First-principles data

Crystal & Space group & Functional & Result & measured \\
\hline
KNaAu2H6 & Cmme & HSE06 & calculated E$_{g}$^dir 1.82 eV & - \\
CaPb & P4/mmm & r²SCAN+rVV10 & ΔH$_{f}$ -0.7 eV atom⁻¹ & formation enthalpy -119.7 kJ/mol \\